{"compound": "hydroxylated α-cristobalite SiO2(101) (4.9 OH/nm², single silanols)", "system": "etch step (*O)HfF3 + H2O(g) → *OH + HfF3(OH)(g) (H2O breaking the last Hf-O back bond; once the site has reacted with 2 HF; Hf in place of the reacting Si atom; the site also has a dative bond to *OH), 1.63 nm² supercell", "method": "HSE06-D3(BJ)//r2SCAN+rVV10", "remark": "not checked against measurements; the reference surface relaxed to a lower form", "adsorption energy before reaction (negative if bound) [eV]": -0.76, "reaction energy (from the separated reactants to the separated products) [eV]": 1.43, "reaction energy (from the separated reactants to the separated products, at the best site found) [eV]": 1.32}